Simulation summary

Within HSE06 with spin–orbit coupling, electrons in ZrCl4 (zirconium tetrachloride) (P2/c) is found to have a maximum S²σ/τ at 300 K of 13 ×10¹⁰ W/(m K² s), a maximum S²σ/τ at 600 K of 16 ×10¹⁰ W/(m K² s) and a maximum S²σ/τ at 900 K of 15 ×10¹⁰ W/(m K² s).
Zn2SnSe4 (I-42m) (at a temperature of 300 K) was studied in r2SCAN+rVV10, where its κph equals 5.6 W m⁻¹ K⁻¹, its kL (no isotope scattering) equals 5.8 W m⁻¹ K⁻¹, its lattice thermal conductivity at a grain size of 100 nm equals 3.1 W m⁻¹ K⁻¹, its thermal diffusivity due to phonons equals 3.6 mm²/s, its isochoric heat capacity Cv equals 1.56 MJ/(m³ K) and its Cv-weighted anharmonic phonon linewidth as % of frequency equals 0.89.
Within r2SCAN+U, Cu2NiO3 (Pmmn) is found to have an average vibrational frequency of the copper atoms of 208 1/cm, an average vibrational frequency of the nickel atoms of 220 1/cm and an average vibrational frequency of the oxygen atoms of 413 1/cm.
Ba3Mn2IrO9 (R-3m) was studied in r2SCAN+U (remark: may be too low, without LO-TO splitting), where its highest phonon frequency ω_max equals 669 1/cm.
Holes in YCuSeS (P3m1) was studied in r2SCAN with spin–orbit coupling, where its peak relaxation-time-normalized power factor at 300 K with S at least 100 μV K⁻¹ in absolute value equals 7.5 ×10¹⁰ W/(m K² s).
Within r2SCAN and r2SCAN+rVV10, CdZn4Te4S (Imm2) is found to have a n (E ∥ a) of 2.727, an index of refraction for b-polarized light of 2.703 and a refractive index nc (E ∥ c) of 2.728.
Within r2SCAN+rVV10, Cu2MgSiTe4 (I-42m) (at a temperature of 600 K) is found to have a frequency ω at which the normalized cumulative κL of 100 nm grains reaches 50% of 39 1/cm and a frequency ω at which the normalized cumulative κL of 100 nm grains reaches 90% of 91 1/cm.
Within r2SCAN with spin–orbit coupling, LuBiO2 (R-3m) (remark: The undoped crystal's own electrons and holes change the coefficient by 10 μV/K or more up to 10²¹ per cm³ at 300 K, up to 10²¹ at 600 K and up to 10²¹ at 900 K, and the second set's often at heavier doping and lower temperature too. Those values, of which some even have their sign reversed, hang on the overlap, and on giving electrons and holes the same relaxation time. r2SCAN can close a real gap. HSE06 gives these bands no gap) is found to have an intrinsic Seebeck coefficient at 300 K with DOS scattering of 4 μV/K, an intrinsic Seebeck coefficient at 600 K with DOS scattering of 7 μV/K and an intrinsic Seebeck coefficient at 900 K with DOS scattering of 10 μV/K.